Task: estimate the GGA-PBEsol result for Mg_{Zn} (next to 8 Ca) in Ca6AuZn5 [C2/m] (1 in 15).
Answer: unit cell dimension a 5.130 Å, unit-cell parameter b 15.40 Å, cell length c 7.200 Å, mean distance between the dopant and its 8 nearest neighbours 3.230 Å and volume change per atom 1.223 %

Q: What does r²SCAN give for Sb_{S} in CdHg2ZnS4 [I-42m] (1 in 16)?
A: The unit cell dimension a is 5.782 Å, the cell length c is 11.75 Å, the mean distance between the dopant and its 4 nearest neighbours is 2.681 Å and the volume change per atom is 2.000 %.

Q: What does r²SCAN give for Ca2PtAu [P4/mmm]?
A: The unit cell dimension a is 3.544 Å, the cell length c is 7.075 Å, the volumetric mass density is 8.826 g/cm³, the avg. NN distance r_NN is 3.040 Å and the smallest interatomic separation is 3.013 Å.

Q: What does r²SCAN give for RbKAuSb [Ama2]?
A: The unit cell dimension a is 6.781 Å, the unit-cell parameter b is 7.883 Å and the cell length c is 10.79 Å.

Q: What does r²SCAN give for Pb_{Sn} (site 1 of 5) in Sn5Ge5Si6 [P1] (1 in 10)?
A: The unit cell dimension a is 4.133 Å, the unit-cell parameter b is 7.230 Å, the cell length c is 14.18 Å, the mean distance between the dopant and its 4 nearest neighbours is 2.669 Å and the volume change per atom is 0.481 %.

Q: What does r²SCAN give for Ti2NbVSi4 [Pmmm]?
A: The unit cell dimension a is 3.516 Å, the unit-cell parameter b is 4.381 Å and the cell length c is 7.467 Å.

Q: What does GGA-PBEsol give for Cr3N2 [R-3c]?
A: The unit cell dimension a is 4.654 Å and the cell length c is 14.11 Å.

Task: estimate the r²SCAN result for Sn5Ge7 [P2].
Answer: unit cell dimension a 6.059 Å, unit-cell parameter b 6.068 Å and cell length c 9.549 Å

Q: What does r²SCAN give for K2PbSeTe [P21/m]?
A: The unit cell dimension a is 9.396 Å, the unit-cell parameter b is 4.578 Å and the cell length c is 9.853 Å.

Task: estimate the r²SCAN result for Ru_{Fe} in MnFe2Ni2 [R-3m] (1 in 14).
Answer: unit cell dimension a 4.114 Å, cell length c 12.24 Å, mean distance between the dopant and its 8 nearest neighbours 2.520 Å and volume change per atom 0.720 %

Task: estimate the r²SCAN result for Bi substituting for Sn (next to 2 S and 4 Se) in Pb3Sn2S4Se [I4mm] (1 in 10).
Answer: unit cell dimension a 4.211 Å, cell length c 30.14 Å, mean distance between the dopant and its 6 nearest neighbours 2.942 Å and volume change per atom -0.034 %

Task: estimate the r²SCAN result for Cr_{Cu} in tetragonal SrCuO2 (1 in 8).
Answer: unit cell dimension a 3.922 Å, cell length c 3.442 Å, mean distance between the dopant and its 4 nearest neighbours 1.964 Å and volume change per atom 0.604 %

Q: What does r²SCAN give for Sn_{In} in Bi3InSe6 [Cmc2_1] (1 in 4)?
A: The unit cell dimension a is 11.56 Å, the unit-cell parameter b is 14.45 Å, the cell length c is 7.027 Å, the mean distance between the dopant and its 4 nearest neighbours is 2.568 Å and the volume change per atom is 0.990 %.

Q: What does r²SCAN give for Mn5FeNi4 [P4/m]?
A: The unit cell dimension a is 6.593 Å, the cell length c is 2.867 Å, the volumetric mass density is 7.533 g/cm³, the avg. NN distance r_NN is 2.523 Å and the mean Fe–neighbor distance (8 nearest neighbors) is 2.543 Å.

Q: What does r²SCAN give for Ca_{Ba} in trigonal BaSi2 [P-3m1] (5.56% Ca)?
A: The unit cell dimension a is 4.047 Å, the cell length c is 5.359 Å, the mean distance between the dopant and its 6 nearest neighbours is 3.211 Å and the volume change per atom is -0.854 %.

Q: What does HSE06 give for LiBeAs [P6_3mc]?
A: The unit cell dimension a is 3.845 Å, the cell length c is 6.205 Å, the volumetric mass density is 3.798 g/cm³, the avg. NN distance r_NN is 2.376 Å and the smallest interatomic separation is 2.323 Å.
In the lab, LiBeAs (ZrSiS type, P4/nmm) shows a density of 3.41 g/cm³ (single crystal).

Task: estimate the GGA-PBEsol result for Li4SrBi2 [R-3m].
Answer: unit cell dimension a 4.773 Å, cell length c 25.37 Å, volumetric mass density 5.308 g/cm³, avg. NN distance r_NN 2.900 Å and smallest interatomic separation 2.776 Å

Q: What does r²SCAN give for Mn14FeCo [P4/mmm] (remark: doubtful: the cell may not be fully relaxed)?
A: The unit cell dimension a is 5.455 Å and the cell length c is 7.141 Å.

Task: estimate the r2SCAN+D3(BJ) result for Ga substituting for Sn in TiSnPt2Se8 [P3m1] (1 in 4).
Answer: unit cell dimension a 3.713 Å, cell length c 22.21 Å, mean distance between the dopant and its 6 nearest neighbours 2.595 Å and volume change per atom -2.478 %

Task: estimate the r²SCAN result for Sn_{Si} in SrPt3Si2 [P6/mmm] (1 in 12).
Answer: unit cell dimension a 5.740 Å, cell length c 3.782 Å, mean distance between the dopant and its 6 nearest neighbours 2.704 Å and volume change per atom 2.070 %

Q: What does HSE06 give for orthorhombic CaZrO3?
A: The unit cell dimension a is 5.757 Å, the unit-cell parameter b is 8.004 Å, the cell length c is 5.576 Å, the volumetric mass density is 4.635 g/cm³, the avg. NN distance r_NN is 2.139 Å and the smallest interatomic separation is 2.089 Å.
In the lab, it shows a = 4.02 Å (perovskite, pseudocubic cell, on the paper's own axes) and a density of 4.621 g/cm³ (perovskite type, X-ray cell volume).

Task: estimate the r²SCAN result for Mg substituting for Al (site 1 of 3) in GaAl3Sb4 [Cc] (1 in 12).
Answer: unit cell dimension a 8.734 Å, unit-cell parameter b 17.52 Å, cell length c 7.564 Å, mean distance between the dopant and its 4 nearest neighbours 2.765 Å and volume change per atom 0.790 %

Task: estimate the r²SCAN result for Ga substituting for Mg (4-fold site) in Mg3Nb6O11 [P-3m1] (1 in 6).
Answer: unit cell dimension a 6.035 Å, cell length c 7.462 Å, mean distance between the dopant and its 4 nearest neighbours 1.885 Å and volume change per atom -0.519 %

Task: estimate the r²SCAN result for Pb_{P} (site 2 of 4) in RuSi4P4 [P1] (1 in 16).
Answer: unit cell dimension a 4.998 Å, unit-cell parameter b 5.717 Å, cell length c 6.232 Å, mean distance between the dopant and its 4 nearest neighbours 2.612 Å and volume change per atom 2.709 %

Task: estimate the r²SCAN result for I substituting for Te in Cu2SiTe4 [I-42m] (3.12% I).
Answer: unit cell dimension a 5.950 Å, cell length c 11.03 Å, mean distance between the dopant and its 3 nearest neighbours 2.649 Å and volume change per atom 0.641 %

Q: What does r²SCAN give for Zr5Fe4Co [P4/mmm]?
A: The unit cell dimension a is 3.204 Å, the cell length c is 16.07 Å, the volumetric mass density is 7.434 g/cm³, the avg. NN distance r_NN is 2.772 Å and the smallest interatomic separation is 2.761 Å.

Task: estimate the r²SCAN result for SrCaAg [I4mm].
Answer: unit cell dimension a 3.845 Å, cell length c 13.83 Å, volumetric mass density 3.826 g/cm³, avg. NN distance r_NN 3.256 Å and smallest interatomic separation 3.195 Å

Q: What does GGA-PBEsol give for Ag2GeTe3 [Cm]?
A: The unit cell dimension a is 7.661 Å, the unit-cell parameter b is 13.10 Å and the cell length c is 4.455 Å.

Task: estimate the r²SCAN result for Pb_{Mo} in Hf2MoPd [P4/mmm] (1 in 8).
Answer: unit cell dimension a 3.344 Å, cell length c 6.559 Å, mean distance between the dopant and its 8 nearest neighbours 2.971 Å and volume change per atom 1.510 %

Task: estimate the GGA-PBEsol result for In_{Pd} (site 4 of 4) in Pd9CuBi2 [P4/mmm] (1 in 18).
Answer: unit cell dimension a 4.007 Å, cell length c 11.99 Å, mean distance between the dopant and its 12 nearest neighbours 2.855 Å and volume change per atom 1.569 %

Task: estimate the r²SCAN result for Cu_{Mn} in tetragonal spinel MnV2O4 [I4_1/amd] (1 in 4) (remark: not the ground state).
Answer: unit cell dimension a 5.944 Å, cell length c 8.528 Å, mean distance between the dopant and its 4 nearest neighbours 1.990 Å and volume change per atom -1.485 %

Q: What does HSE06 give for BaAg2SiSe2Te2 [C2]?
A: The unit cell dimension a is 10.23 Å, the unit-cell parameter b is 8.566 Å, the cell length c is 7.273 Å, the volumetric mass density is 5.563 g/cm³, the avg. NN distance r_NN is 2.580 Å and the angle between the a and c axes of the conventional cell is 131.9 deg.